crystal, symmetry, case, theory, remark, result
"TiSi2(111) (Strukturbericht C54, Si termination) with Sb on one top-plane Si site", -, "shortest axis a, longest axis c", RPBE on rescaled rev-vdW-DF2 geometries, the same calculation in rev-vdW-DF2 missed its lab check on pure metals; the clean surface is partly reconstructed, "energy change on replacing one silicon atom with antimony drawn from gaseous SbH3 less 3/2 H2, the removed atom going to solid silicon -1.50 eV; ΔE_seg (this site minus the equivalent site at 4.4 Å depth) -1.75 eV"
amorphous In-Zn oxide (In:Zn = 1:2), -, "O atom (of a hydroxyl; neighbours Zn at 2.05 Å (which has 4 O), Zn at 2.23 Å (4 O), In at 2.29 Å (6 O), Zn at 2.44 Å (5 O); H at 0.972 Å; 0.97 Å from the defect) at interstitial H (charge +1; as a hydroxyl; nearest metals Zn at 2.4 Å, Zn at 2.6 Å, Zn at 2.6 Å, In at 2.7 Å and Zn at 2.8 Å)", LAK ΔSCF on r²SCAN geometries, "a learned potential made the glass; without the cell's charged background, about 0.2 eV higher per unit of positive charge", ΔBE(O 1s) relative to the O mean in the defect-free film 2.28 eV
ditantalum nitride, #164, "randomly placed Mo atoms on Ta sites, defect-to-lattice-site ratio 12.1:100, corresponding to 18% of the tantalum positions", DFT-PBEsol, "a cell changed shape, which a film might not allow", crystallographic density Dx 14.8 g/cm³; volume change relative to the perfect crystal with the same number of lattice sites (uncertainty at least 0.5 percentage points) -2.0 %
"SiMe3Cl adsorbed on fluorinated monoclinic ZrO2(-111), with 18.0 F per nm²", -, molecularly adsorbed at 0.75 per nm², r²SCAN+rVV10, "not checked against measurements; the surface is metastable, as it has a lower form; a bond of the surface opens", adsorption energy (negative if bound) -0.64 eV